{"compound": "H-atom loss on electron ionization of gaseous (CF₃)₂C=CH₂ (products: (CF₃)₂CCH⁺ + H + 2 e⁻)", "system": "parent molecule: hexafluoroisobutene", "method": "r2SCAN-D4//ωB97X-D3(BJ)", "thermochemical threshold energy at 0 K [eV]": 14.27}
{"compound": "the gas-phase dissociative ionization e⁻ + SbCl2(OEt) → SbCl2⁺ + OEt + 2 e⁻", "method": "CCSD(T)//ωB97X-D3(BJ)", "remark": "not checked against measurements; a structure keeps a stray imaginary mode", "thermochemical threshold energy at 0 K [eV]": 11.52}
{"compound": "the gas-phase ion-pair formation e⁻ + BH3 → BH2⁺ + H⁻ + e⁻", "method": "CCSD(T)//ωB97X-D3(BJ)", "remark": "not checked against measurements", "thermochemical threshold energy at 0 K [eV]": 11.97}
{"compound": "the gas-phase dissociative ionization e⁻ + Pt(PF3)3 → Pt(PF3)2⁺ + PF3 + 2 e⁻", "method": "B2GP-PLYP-D3(BJ)//ωB97X-D3(BJ)", "remark": "not checked against measurements", "thermochemical threshold energy at 0 K [eV]": 10.16}